Calculated properties

According to DFT-r2SCAN, the (210) surface of Co2Si-type Fe2P has a hydrogen adsorption energy calculated with the r²SCAN functional of -0.634 eV.
At the DFT-r2SCAN level, the (102) surface of rubidium copper sulfide RbCu4S3 (P4/mmm, no. 123) shows a hydrogen adsorption energy calculated with the r²SCAN functional of 0.27 eV, a chlorine adsorption energy calculated with the r²SCAN functional of -0.17 eV and a r2SCAN-calculated ΔΔE_ads(H − Cl) of 0.44 eV.
At the DFT-r2SCAN level, the (210) surface of TaCoGe (Pnma) shows a hydrogen adsorption energy calculated with the r²SCAN functional of -0.93 eV, a ΔE_ads(OH) at the r²SCAN level of -1.21 eV and an E_ads(H) − E_ads(OH) (r²SCAN) of 0.28 eV.
According to DFT-r2SCAN, the (11-20) surface of MgTa2N3 (P63/mcm) has a hydrogen adsorption energy calculated with the r²SCAN functional of -1.17 eV.
According to DFT-r2SCAN, the (11-23) surface of Zr9O2N4 (P-3c1, no. 165) has a hydrogen adsorption energy calculated with the r²SCAN functional of -1.302 eV.
According to DFT-r2SCAN, the (001) surface of molybdenum nitride Mo2N (I4_1/amd, no. 141) has a hydrogen adsorption energy calculated with the r²SCAN functional of -0.42 eV, a ΔE_ads(OH) at the r²SCAN level of -0.988 eV and an E_ads(H) − E_ads(OH) (r²SCAN) of 0.56 eV.
At the DFT-r2SCAN level, the tantalum gallium silicide Ta3GaSi (Cmmm, no. 65) shows a hydrogen adsorption energy calculated with the r²SCAN functional of -1.21 eV and an E_ads(H) − E_ads(OH) (r²SCAN) of 0.84 eV.
According to DFT-r2SCAN, the (001) surface of Hf-Ag compound HfAg (P4/nmm, no. 129) has a hydrogen adsorption energy calculated with the r²SCAN functional of -0.23 eV.
According to DFT-r2SCAN, the (31-1) surface of hafnium titanium nitride Hf2Ti2N3 (C2/m, no. 12) has a hydrogen adsorption energy calculated with the r²SCAN functional of -0.85 eV, a sulfur adsorption energy calculated with the r²SCAN functional of -3.69 eV and a r2SCAN-calculated ΔΔE_ads(H − S) of 2.84 eV.
According to DFT-r2SCAN, the (112) surface of V5Al2 (C2/m) has a hydrogen adsorption energy calculated with the r²SCAN functional of -1.18 eV, a chlorine adsorption energy calculated with the r²SCAN functional of -2.59 eV and a r2SCAN-calculated ΔΔE_ads(H − Cl) of 1.41 eV.
At the DFT-r2SCAN level, the (110) surface of Zr-Co-Al compound Zr6Co7Al16 (Fm-3m, no. 225) (slab: large) shows a hydrogen adsorption energy calculated with the r²SCAN functional of -1.138 eV.
According to DFT-r2SCAN, the (001) surface of terbium manganese silicide TbMn2Si2 (I4/mmm, no. 139) has a hydrogen adsorption energy calculated with the r²SCAN functional of -0.54 eV, a nitrogen adsorption energy calculated with the r²SCAN functional of -1.64 eV and a r2SCAN-calculated ΔΔE_ads(H − N) of 1.10 eV.
According to DFT-r2SCAN, AcNiAl (P213) has a hydrogen adsorption energy calculated with the r²SCAN functional of -0.833 eV and a ΔE_ads(CO) at the r²SCAN level of -2.20 eV.
According to DFT-r2SCAN, the (10-10) surface of nickel zinc antimonide Ni6ZnSb (P-6m2, no. 187) has a hydrogen adsorption energy calculated with the r²SCAN functional of -0.67 eV, an oxygen adsorption energy calculated with the r²SCAN functional of 0.13 eV and a r2SCAN-calculated ΔΔE_ads(H − O) of -0.80 eV.
At the DFT-r2SCAN level, the (0001) surface of Zr2Fe3Al (P63/mmc) shows a hydrogen adsorption energy calculated with the r²SCAN functional of -0.991 eV.
At the DFT-r2SCAN level, NbSn (P213) (remark: −0.11 eV on another face) shows a hydrogen adsorption energy calculated with the r²SCAN functional of -0.48 eV.
At the DFT-r2SCAN level, the (114) surface of manganese indium silicide Mn5In2Si (I4/mmm, no. 139) (slab: large) shows a hydrogen adsorption energy calculated with the r²SCAN functional of -0.82 eV, a nitrogen adsorption energy calculated with the r²SCAN functional of -1.13 eV and a r2SCAN-calculated ΔΔE_ads(H − N) of 0.31 eV.
At the DFT-r2SCAN level, the (103) surface of CaDyNi4P4 (P4/mmm) shows a hydrogen adsorption energy calculated with the r²SCAN functional of 0.14 eV, a sulfur adsorption energy calculated with the r²SCAN functional of -1.519 eV and a r2SCAN-calculated ΔΔE_ads(H − S) of 1.66 eV.
At the DFT-r2SCAN level, the (001) surface of titanium aluminum silicide Ti2AlSi3 (Amm2, no. 38) shows a hydrogen adsorption energy calculated with the r²SCAN functional of 0.23 eV, a ΔE_ads(OH) at the r²SCAN level of -0.385 eV and an E_ads(H) − E_ads(OH) (r²SCAN) of 0.62 eV.
At the DFT-r2SCAN level, the (100) surface of calcium ruthenium oxide Ca3Ru2O7 (Cmc2_1, no. 36) shows a hydrogen adsorption energy calculated with the r²SCAN functional of -0.428 eV, a ΔE_ads(CO) at the r²SCAN level of -0.72 eV and an E_ads(H) − E_ads(CO) (r²SCAN) of 0.29 eV.
At the DFT-r2SCAN level, NiAs-type PtSb shows a hydrogen adsorption energy calculated with the r²SCAN functional of -0.09 eV.
At the DFT-r2SCAN level, the (123) surface of ordered Mg1.5Zn1.5Ga4 (Immm, no. 71) (slab: large) shows a hydrogen adsorption energy calculated with the r²SCAN functional of -0.105 eV.
At the DFT-r2SCAN level, the (010) surface of Cu4O(PO4)2 (P-1, no. 2) shows a hydrogen adsorption energy calculated with the r²SCAN functional of -0.28 eV.
According to DFT-r2SCAN, the (100) surface of antiperovskite Co3CuN has a hydrogen adsorption energy calculated with the r²SCAN functional of -0.89 eV, a sulfur adsorption energy calculated with the r²SCAN functional of -2.855 eV and a r2SCAN-calculated ΔΔE_ads(H − S) of 1.97 eV.